When ordered Sr0.5Ca0.5HCl (P4mm, tetragonal) is calculated with r2SCAN, the average QTAIM charge of Sr is 1.55 e, the average QTAIM charge of Ca is 1.57 e, the average QTAIM charge of H is -0.73 e and the average QTAIM charge of Cl is -0.83 e.
We ran r2SCAN+rVV10 on Bi4Cd2YbSr (I4mm, tetragonal) and found that its average QTAIM charge of Sr is 1.37 e, its average QTAIM charge of Yb is 1.37 e, its average QTAIM charge of Cd is 0.10 e and its average QTAIM charge of Bi is -0.73 e.
We ran r2SCAN+rVV10 on BiSbTe (Pnma) and found that its average QTAIM charge of Bi is 0.56 e, its average QTAIM charge of Sb is -0.04 e and its average QTAIM charge of Te is -0.52 e.
We ran r2SCAN on In3Co2Hf3 (P-62m, hexagonal) and found that its average QTAIM charge of Hf is 1.37 e, its average QTAIM charge of Co is -1.28 e and its average QTAIM charge of In is -0.51 e.